When a CuInP2S6-type monolayer of CuBiP2S6 at the transition state of uniform reversal with its dipole like the polar form's (the polar form is taken with its dipole pointing up, in an applied vertical field D/ε0, positive upward, atoms held fixed) is calculated with DFT-PBEsol (remark: not checked against measurements), the energy relative to its polar form at -2 V/nm is 155.98 meV per 10-atom cell, the energy relative to its polar form at -1 V/nm is 159.21 meV per 10-atom cell, the energy relative to its polar form at -0.4 V/nm is 161.23 meV per 10-atom cell, the energy relative to its polar form at 0 V/nm is 162.61 meV per 10-atom cell, the energy relative to its polar form at 0.4 V/nm is 164.01 meV per 10-atom cell and the energy relative to its polar form at 1 V/nm is 166.17 meV per 10-atom cell.